Simulation summary

| Crystal | Symmetry | System | Method | Result |
|---|---|---|---|---|
| La3Ru | #62 | - | r2SCAN meta-GGA | magnetization M 0.00 μB/atom |
| AlGaP2/Si with a cation-terminated interface at +1% strain | - | - | DFT (PBEsol) | magnitude of the barrier-layer strain εb 0.630 % |
| structure with chemical formula (HF)(H2O)2 | - | - | counterpoise-corrected MP2/CBS with CCSD(T) correction for pairs | percentage of the interaction energy beyond two-body terms 17.5 %; lowest monomer removal energy 44.5 kJ/mol |
| NaLi2TaSe4 | P-42m | - | r2SCAN+rVV10 | E_form -1.11 eV/atom |
| Co2IPr2Si2 | #139 | - | r2SCAN meta-GGA | E_form -0.83 eV/atom |
| GePt2Sb | #59 | - | r2SCAN meta-GGA | theoretical density 12.76 g/cc; signed distance to the hull of all other phases (positive above) 58 meV per atom; cohesive energy Ec 4.86 eV/atom; N(EF) 0.46 per eV per atom |
| B6Nb5S6Ti | #157 | compare: mixture | LDA against the same mixture | ΔE_LDA vs. competing-phase mixture 30 meV per atom |
| GeVZr | #139 | - | r2SCAN+rVV10 | cell volume per atom 16.8 Å³ per atom |
| AlO6Pb2Sb | #225 | - | r2SCAN+rVV10, averaged at 300 K | direction-averaged hole mass 0.70 m0 |
| Cu8Pt | #139 | - | r2SCAN meta-GGA | theoretical density 10.92 g/cc; signed distance to the hull of all other phases (positive above) 7 meV per atom; cohesive energy Ec 4.16 eV/atom; N(EF) 0.28 per eV per atom |
| +1.5%-strained Cu/Ni(111) surface at 100 Pa and 200 °C | - | - | RPBE | min. ΔEex with the 2nd layer 0.29 eV; activation energy for O + H 1.10 eV; Ea(OH + H) 1.01 eV |
| AsCuOTh | #129 | - | r2SCAN+rVV10 | theoretical density 9.77 g/cc; signed distance to the hull of all other phases (positive above) -69 meV per atom; cohesive energy Ec 6.24 eV/atom; N(EF) 0.03 per eV per atom |
| Mg–vacancy complex in ZrO2 with the vacancy on an adjacent fourfold site at Δμ(O) = −3 eV | - | - | VASP (PBEsol, Makov-Payne) | thermal trap depth of the first electron 0.743 eV; first-electron relaxation energy 0.945 eV; effective correlation energy U_eff 0.346 eV |
| B12Mg3V5 | #187 | - | r2SCAN meta-GGA | cell volume per atom 9.3 Å³ per atom |
| silver titanate | #12 | - | r2SCAN+rVV10 | theoretical density 6.60 g/cc; signed distance to the hull of all other phases (positive above) 6 meV per atom; cohesive energy Ec 5.06 eV/atom |
| Mg8Os3SiH18 | Cmmm | - | r2SCAN meta-GGA | E_form -0.38 eV/atom |
| O8PtV2Zn | #51 | N_O | r2SCAN meta-GGA | RT width of the acceptor PL band 0.48 eV; Huang-Rhys factor of the defect 5.5 |
| MgAu9 | P-3m1 | - | r2SCAN meta-GGA | magnetization M 0.00 μB/atom |
| Al8Cu4Mg | #139 | - | r2SCAN meta-GGA | cell volume per atom 14.8 Å³ per atom |
| F8PbTh | #2 | - | HISS | HISS-predicted energy gap 5.86 eV; theoretical HISS minimum direct gap minus fundamental gap 0.08 eV |
| Na2CaCl4 | Imma | - | r2SCAN+rVV10 | theoretical band gap Eg 5.90 eV |
| Pt2Sr | #227 | (111) slab, same orientation, cut at a different position | r2SCAN meta-GGA | surface energy per unit area 1.21 J m-2 |
| HgWO4 | C2/c | - | HSE06 hybrid DFT | theoretical band gap Eg 3.72 eV |
| Hf2PdH2 | I4/mmm | (103) surface | r2SCAN meta-GGA | work function φ 4.02 eV |
| PbS6W2Zr | #176 | - | r2SCAN meta-GGA | signed distance to the hull of all other phases (positive above) 60 meV per atom |
| Ru3Sb2Zr2 | #160 | - | r2SCAN meta-GGA | E_form -0.70 eV/atom |
| Mg4Ni8Ga3Sb2 | P-3m1 | no spin | r2SCAN meta-GGA | theoretical density 6.61 g/cc; cohesive energy Ec 3.65 eV/atom |
| SiC (polytype 4H, dopant Al, dopant concentration 10^19.2/cm³, growth temp. 1600 °C, anion share 1) | - | - | VASP (PBEsol) | base-10 logarithm of the hole concentration per cm³ 18.44; common logarithm of the solubility per cubic centimeter 20.13; supersaturation in energy terms -0.652 eV |
| BPd2 | #58 | - | DFT (PBE) | E_form -0.28 eV/atom |
| Cu2HgS2 | #115 | - | r2SCAN meta-GGA | magnetization M 0.00 μB/atom |
| crystal of GaAs grown at anion share 1 and a temperature of 700 °C, with zinc doping of 10^20.4 per cm³ | - | - | VASP (PBEsol with hybrid band edges) | base-10 logarithm of the hole concentration per cm³ 20.06; acceptor transition level relative to the VBM 0.0223 eV; common logarithm of the solubility per cubic centimeter 19.75; supersaturation in energy terms 0.222 eV |
| Bi2HgS4 | #12 | - | r2SCAN+rVV10 | signed distance to the hull of all other phases (positive above) 42 meV per atom |